| Formula | Space group | System | Method | Remark | Formation energy per atom [eV atom⁻¹] | lab value |
|---|---|---|---|---|---|---|
| SrRhNiBi2 | P4/nmm | - | r²SCAN | - | -0.41 | - |
| CuDyOTe | P4/nmm | - | SevenNet-l3i5 (machine-learned potential) | - | -1.85 | - |
| SbNbO4 | Cmc21 | - | r2SCAN+rVV10 | - | -2.36 | - |
| AgIn₄Ni | P4/nbm | superlattice period 1 + 1 | AM05 | - | -0.02 | - |
| AlAs₄GaIn₂ | Cm | - | LAK | doubtful: it includes the strain energy of another functional's geometry | -0.45 | - |
| CdHgPb₂S₃Se | R3m | superlattice period 2 + 2 | optB88-vdW | doubtful: it includes the strain energy of another functional's geometry | -0.63 | - |
| Al₂GaMn | P6₃/mmc | - | PET-OMat-S (machine-learned potential) | - | -0.14 | - |
| Au₂BaSi₂Sr | P6̄m2 | superlattice period 4 + 4 | HSE | doubtful: it includes the strain energy of another functional's geometry | -0.59 | - |
| Se₄SnTi | C2/m | - | rev-vdW-DF2 | - | -0.68 | - |
| Cd₂Pb₂S₃Se | R3m | - | MS1 | doubtful: it includes the strain energy of another functional's geometry | -0.47 | - |
| BaCd₂Sb₄Sr | P4mm | superlattice period 3 + 3 | r²SCAN | - | -0.71 | - |
| CrWB8 | P2/m | 1 + 1 superlattice | LDA | doubtful: it includes the strain energy of another functional's geometry | -0.23 | - |
| Ti4MnCr | Cmmm | 1 + 1 superlattice | TPSS | - | -0.05 | - |
| RbAlP | C2/m | - | LDA | doubtful: it includes the strain energy of another functional's geometry | -0.51 | - |
| alpha-tantalum hemicarbide | P3̄m1 | - | r²SCAN | - | -0.73 | formation enthalpy -51 kcal/mol (298 K) |
| GeRu₂Si | R3̄m | superlattice period 2 + 2 | PET-MAD-S 1.6 (machine-learned potential) | - | -0.43 | - |
| HfTiInAl | P4mm | - | PET-OMat-S (machine-learned potential) | - | -0.27 | - |
| CuNi₂Pb | Pmmn | - | r²SCAN | - | 0.16 | - |
| O₄PdPtZn₂ | R3̄m | superlattice period 1 + 1 | MACE-MPA-0 (machine-learned potential) | - | -0.90 | - |
| YScTi4Co2 | P-1 | 2 + 2 superlattice | MACE-MPA-0 (machine-learned potential) | - | -0.15 | - |
| Sr2Cu2AlGaN2 | P4mm | 1 + 1 superlattice | PBEsol+D3(BJ)-ATM | - | -0.53 | - |
| CdCo₂In₂MgNi₂ | P4̄m2 | superlattice period 1 + 1 | HSE | doubtful: it includes the strain energy of another functional's geometry | -0.11 | - |
| CoInMgNi | F4̄3m | - | HSE | doubtful: it includes the strain energy of another functional's geometry | -0.18 | - |
| ScNbN2 | R3m | - | HSE | - | -1.70 | - |